DFT results

bare Cu(111) versus amorphous Al2O3 with 7.2 OH per nm², initial uptake of trichloro(cyclopentadienyl)hafnium with no inhibitor, precursor at 10 Pa | transition-state theory on rev-vdW-DF2//r2SCAN+rVV10 (no better than guessing on published processes) (remark: this method missed its lab check on sticking probabilities; first steps on ideal surfaces, not a film's selectivity; one patch of a glass that a learned potential made; the limits are for a further step that takes 1 s or no time; the slab has a lower form; this approach missed its lab check on selectivity; uptake on Al2O3 may be too high) | lower estimate of log10 of the relative uptake rate, Cu(111) vs. Al2O3, at T = 150 °C: -9.6 | lower estimate of log10 of the relative uptake rate, Cu(111) vs. Al2O3, at T = 250 °C: -11.2 | lower estimate of log10 of the relative uptake rate, Cu(111) vs. Al2O3, at T = 350 °C: -12.1 | upper bound on log10 of the uptake-rate ratio, Cu(111) to Al2O3, at 150 °C: -0.1 | upper bound on log10 of the uptake-rate ratio, Cu(111) to Al2O3, at 250 °C: -0.6 | upper bound on log10 of the uptake-rate ratio, Cu(111) to Al2O3, at 350 °C: -1.2